First-principles data

| Compound | Space group | Case | Functional | Remark | Surface energy γ [J m-2] |
|---|---|---|---|---|---|
| Hf<sub>2</sub>ZrN<sub>4</sub> | #63 | (001) facet | r2SCAN | - | 1.57 |
| monazite-type TbPO<sub>4</sub> | - | (010) facet | r2SCAN | - | 0.72 |
| Ti2InC | P63/mmc | (0001) surface | r2SCAN | - | 1.89 |
| In<sub>2</sub>Te | #164 | (10-10) facet | r2SCAN+rVV10 | - | 0.40 |
| Nb<sub>2</sub>Fe<sub>3</sub>Co | #194 | (10-13) facet | r2SCAN | - | 2.66 |
| trirutile-type MgTa<sub>2</sub>O<sub>6</sub> | - | (110) facet | r2SCAN | - | 1.05 |
| SnS<sub>2</sub> | #227 | (100) facet | r2SCAN+rVV10 | - | 0.52 |
| Y4InTe3 | Cmmm | (010) surface | r2SCAN+rVV10 | - | 0.72 |
| PbY<sub>3</sub>N<sub>2</sub> | #194 | (20-21) facet | r2SCAN | - | 1.23 |
| Zn<sub>3</sub>WN<sub>4</sub> | #31 | (010) facet | r2SCAN | - | 0.98 |
| ordered ZnSnSb<sub>0.5</sub>P<sub>1.5</sub> | #5 | (110) facet | r2SCAN+rVV10 | may be polar | 0.84 |
| La<sub>5</sub>AsS<sub>4</sub> | #139 | (112) facet | r2SCAN | - | 0.79 |